HgCsFCl2 (space group P2_1/m, monoclinic) was studied in DFT (PBEsol), where its E_form equals -1.51 eV per atom.
Within DFT (PBEsol), neutral Zr_Hf in NbZr5Hf2N8 (space group P2/m, monoclinic) (calculated in a cell of 32 atoms) is found to have a DOS within ~0.4 eV of E_F of 0.325 states/eV per atom.
Pd12W (space group Im-3, cubic) was studied in HSE06 hybrid DFT, where its DOS within ~0.4 eV of E_F equals 0.705 states/eV per atom.
Within TM, VTa5CN5 (space group P3m1, trigonal) is found to have a DOS within ~0.4 eV of E_F of 0.299 states/eV per atom.
Within vdW-DF3-opt2, S_Te in YLaO2Te (space group I4mm, tetragonal) (1-in-5 replacement) is found to have a theoretical widest DOS gap near the Fermi level E_F of 1.964 eV and a theoretical ε(lowest unoccupied) − ε(highest occupied) of 1.964 eV.
Within HSE06 hybrid DFT, the (100) surface of BaAu2GaSi (space group P4/nmm) (9.1 Å film) (remark: doubtful) is found to have a DOS within ~0.2 eV of E_F of 0.399 states/eV per atom.
Within DFT (PBEsol), a (110) film of Co5Pt4 (about 11 Å thick ({100} on the underlying cubic axes), with Ni for the outermost Co) is found to have a vacuum work function of 5.33 eV.
Within PET-OMat-S+D3(BJ) (machine-learned potential), a neutral Ga vacancy (site 2 of 3) in Ga3Al2As4Sb (space group Cm) (30-atom cell, from the pure elements) is found to have an E_form of 3.07 eV.
Within DFT-LDA, VTiO4 (space group I4_1md, tetragonal) is found to have a DOS within ~0.4 eV of E_F of 0.342 states/eV per atom, a spin polarization near the Fermi level of 71.17 % and a maximum local spin moment of 0.898 μB.
Within r2SCAN meta-GGA, Sn substituting for Al in V6MoAl (space group Pm-3) (1 in 4) is found to have a lattice parameter a of 4.816 angstrom, an average bond length at the dopant site (12 nearest neighbors) of 2.753 angstrom and a change in cell volume per atom of 1.245 %.
S substituting for Te in rock-salt SnTe (space group Fm-3m) (6.25% S) was studied in HSE06 hybrid DFT (remark: doubtful: the cells may differ in a second way, such as a distortion that only some of them made, so their differences needn't come from the stated change), where its theoretical ε(lowest unoccupied) − ε(highest occupied) equals 0.255 eV.
Zr_Ca in CaSrBa2 (space group F-43m, cubic) (1-in-8 replacement) was studied in PET-OMat-S (machine-learned potential), where its substitution energy E_sub equals 2.25 eV.